First-principles data

| formula | symmetry | case | functional | remark | WF [eV] |
|---|---|---|---|---|---|
| monoclinic Sr2Pt2Al3 intermetallic | C2/m, No. 12 | (100)-oriented surface, 4.9 Å thick | SOGGA | doubtful | 2.34 |
| tetragonal MgSc2Au2 intermetallic | P4/mbm, No. 127 | (100)-oriented surface, 19.1 Å thick | r²SCAN | - | 3.57 |